Simulation summary

Formula, Symmetry, Functional, Remark, Formation energy per atom [eV/atom]
intermetallic LaPt4Zn, #187, PET-MAD-S 1.6 (machine-learned potential), -, -0.9
Ca2C3, C2/m, DFT (PBEsol), -, -0.2
Au3PO4, #164, DFT-LDA, doubtful: it includes the strain energy of another functional's geometry, -0.9
rubidium tin phosphide (RbSnP), #160, PET-MAD-S 1.6 (machine-learned potential), -, -0.4